1. Ba-Mg-Ag compound Ba3MgAg2 (P4/mmm, tetragonal), (110) surface plane, 8.6 Å film: r2SCAN+SOC (remark: doubtful) density of states within about 0.2 eV of the Fermi energy 1.077 states/eV per atom